Q: What does transition-state theory on HSE06-D3(BJ)//r2SCAN+rVV10 give for the reaction SiHCl3(g) → SiHCl2* + Cl* (dissociative adsorption) at two top atoms that surface each other across a trough (bare Si and bare Si) on otherwise H-covered Si(110) (1.25 nm² cell) (remark: r2SCAN+rVV10 missed its lab check on barriers)?
A: The log10 of the reaction rate per free site in s⁻¹ from the gas at 1 Torr and 400 °C is 2.0, the log10 of the reaction rate per free site in s⁻¹ from the gas at 1 Torr and 600 °C is 1.9, the log10 of the reaction rate per free site in s⁻¹ from the gas at 1 Torr and 800 °C is 1.9, the log10 of the reaction rate per free site in s⁻¹ from the gas at 1 Torr and 1000 °C is 1.9, the log10 of the rate coefficient in s⁻¹ for crossing the barrier out of the adsorbed state at 400 °C is 9.9 and the log10 of the rate coefficient in s⁻¹ for crossing the barrier out of the adsorbed state at 600 °C is 10.4.

Q: What does LDA give for polar Pca2₁ ZrO₂ with cation-site La and anion-site F fractions of 12.5% and 6.25% respectively (no applied stress, one quasirandom Zr₂₈La₄O₆₀F₄ supercell, single-domain homogeneous reversal by way of the T phase (P4_2/nmc)) (remark: not checked against measurements)?
A: The ΔEsw (switching barrier) is 40.6 meV per formula unit, the E_reversed − E_initial (dopants fixed in place) is 35.9 meV per formula unit and the ½ΔP on switching, c-axis component is 43.3 μC cm⁻².

Task: estimate the rev-vdW-DF2 result for inward diffusion of O at the Ru/Si-terminated CsCl-type RuSi(110) surface (the most weakly bound atom of an adsorbed layer of 5.5 O atoms/nm² (4 per cell), with the others left on the surface, from its most stable site on the surface to that 2.15 to 4.3 Å deep) (remark: not checked against measurements; the layer reconstructs the surface, and other reconstructions may be lower).
Answer: overall activation barrier Ea (not ZPE-corrected) 3.69 eV, ZPE(TS) − ZPE(IS) -0.02 eV and attempt frequency at 300 °C 6.4e+12 s⁻¹

Q: What does r2SCAN give for S_C in 4H-silicon carbide in P6₃mc (minimum-energy configuration at every charge state) (remark: not checked against measurements)?
A: The (2+/+) double donor level above the valence band is 2.01 eV, the pressure derivative of the (+2/+1) level position above the valence-band maximum is 3 meV/GPa and the pressure coefficient of EC − ε(+2/+1) is -1 meV/GPa.

Task: estimate the r2SCAN-D4//ωB97X-D3(BJ) result for gaseous TeF6 (name: tellurium hexafluoride) (remark: this method's mean absolute error is over its lab check's limit).
Answer: adiabatic electron affinity 3.26 eV

Q: What does HSE06-D3(BJ)//r2SCAN+rVV10 give for the reaction O-H* + O-Mg(C5H5)* → (O)2Mg* + CpH (later ligand exchange; following O-H* + MgCp2 → O-Mg(C5H5)* + CpH; the grafted Mg is bonded to one O and one OH of the surface) on amorphous InGaZnO₄ with 6.9 OH/nm² (in-plane supercell area 1.16 nm²) (remark: r2SCAN+rVV10 missed its lab check on barriers; may be largely strain; one patch of a glass that a learned potential made)?
A: The activation energy is 0.78 eV, the reverse activation barrier measured from the adsorbed final state is 0.37 eV and the overall energy barrier including desorption (largest rise from any state to a later one) is 1.29 eV.

Q: What does binary-encounter-Bethe (BEB) theory on Hartree-Fock orbitals with an ωB97M-V threshold give for gaseous VO2F (name: fluorodioxovanadium) (remark: not checked against measurements; its ionization threshold is unsure; Hartree-Fock's electronic state may differ from DFT's)?
A: The maximum total electron ionization cross section σ_max is 6.40 Å² and the electron energy at which the ionization cross section peaks is 108 eV.

Q: What does optB88-vdW//rev-vdW-DF2 give for SiCl on Ni-terminated δ-Ni₂Si(100), axes b < a < c (remark: the same calculation in rev-vdW-DF2 missed its lab check)?
A: The E_f [SiH₄(g)/HCl(g)/H₂(g) reference] is -1.66 eV.

Task: estimate the transition-state theory on rev-vdW-DF2//r2SCAN+rVV10 result for Mo(CO)6 adsorbed on a full inhibitor layer of 1,2,4-triazole (bound by triazole + NH2* → C2H2N3* + NH3; 3.4 per nm²), less one molecule per cell, on a-Si₃N₄ with 4.3 NH₂/nm² and 4.3 NH/nm² (surface cell area 1.16 nm², p = 10 Pa) (remark: not checked against measurements; one patch of a glass that a learned potential made; the slab has a lower form; with estimated vibrations).
Answer: log10(equilibrium coverage) of the molecularly adsorbed species at 250 °C, as a fraction of sites and with reactions neglected -7.5

Q: What does LAK on r2SCAN geometries give for an O atom (neighbours Ga at 1.89 Å (which has 3 O), Zn at 1.98 Å (4 O), In at 2.09 Å (5 O); 2.6 Å from the defect) at an O vacancy (charge 0; the missing O was bonded to 2 In and 1 Ga; nearest metals Ga at 1.6 Å, In at 1.7 Å, In at 2.2 Å, Zn at 3.8 Å and In at 3.9 Å) in a-InGaZnO (In:Ga:Zn = 2:1:1) (remark: such values missed their lab check; a learned potential made the glass)?
A: The ¹⁷O quadrupole coupling C_Q (eQV_zz/h) is 5.51 MHz and the ηQ is 0.66.

Q: What does rev-vdW-DF2 give for Mo(CH2CHCH2)Cp(CO)2 adsorbed on Mo(110) precovered with 4.6 O per nm² (slab cell with a surface area of 1.75 nm²)?
A: The shortest bond from adsorbate Mo to surface Mo is 2.65 Å, the minimum adsorbate–surface C–Mo distance is 2.10 Å, the minimum adsorbate–surface O–Mo distance is 2.14 Å, the max. Mo-C bond length (adsorbate) is 2.47 Å, the maximum C-C bond length within the adsorbate is 1.52 Å and the max. C-O bond length (adsorbate) is 1.37 Å.

Q: What does rev-vdW-DF2 give for bond cleavage in adsorbed CH₃C(CH₂)(CH₃)N yielding CH₃C(CH₂)CH₃* + N* on the Mo/Si termination of tetragonal MoSi₂(110) (remark: this method missed its lab check)?
A: The energy barrier for the surface reaction from the adsorbed initial state is 0.54 eV.

Task: estimate the r2SCAN result for an H atom (neighbours Ga at 1.68 Å (which has 3 O), Ga at 1.94 Å (4 O); nearest O at 2.46 and 2.60 Å) at an O vacancy holding one H (charge -1; as H on metal; the missing O was bonded to 3 Ga; nearest metals Ga at 1.9 Å, Ga at 1.9 Å, Ga at 2.3 Å, Zn at 3.2 Å and Ga at 3.3 Å) in amorphous Ga-Zn-O with Ga:Zn = 2:1 (remark: such values missed their lab check, which had only other elements; a learned potential made the glass; metals trap two of the electrons, and in HSE06 such forms are almost never as stable as charge +1).
Answer: ²H quadrupole coupling constant C_Q 0.057 MHz and ηQ 0.19

Task: estimate the r2SCAN result for an O atom (bonded to 1 In and 2 Zn; 3.20 Å from the defect) at interstitial H (charge -1; as a hydroxyl; nearest metals Zn at 2.4 Å, Ga at 2.5 Å, Zn at 2.6 Å, In at 2.8 Å and In at 3.0 Å) in amorphous In-Ga-Zn oxide (In:Ga:Zn = 5:1:6) (remark: such values missed their lab check; a learned potential made the glass; it may ionize in a larger cell; metals trap two of the electrons, and in HSE06 such forms are almost never as stable as charge +1).
Answer: ¹⁷O quadrupole coupling C_Q (eQV_zz/h) 4.31 MHz and ηQ 0.43

Task: estimate the r2SCAN on HSE06 geometries result for Moᵢ in monoclinic hafnium oxide in P2₁/c (charge +1, spin 1/2, about C1 symmetry, nucleus: Mo with 6 O at 2.10 to 2.23 Å and 3 Hf at 2.58 to 2.70 Å, part of the defect and with the most spin) (remark: not checked against measurements).
Answer: quadrupole coupling constant e²qQ/h of ⁹⁵Mo 4.95 MHz

Q: What does r2SCAN+rVV10 give for the etch step *WI2 + *I → WI3(g) (the W is an adatom, and takes I from the terrace) on W(110) with a terrace I density of 0.9 per nm² (1.13 nm² slab cell) (remark: not checked against measurements; other bonds change too; the open-shell product is less sure)?
A: The overall reaction energy to the desorbed products is 7.91 eV and the product desorption energy is 7.54 eV.